Simulation summary

- rhombohedral YOF [R-3m], Ni on Y's site: DD-RSH-CAM (remark: this charge state isn't settled) d<sub>NN</sub>(Ni–O) at q = +3 1.83 Å, displacement of Ni from the lattice site in charge state +3 0.70 Å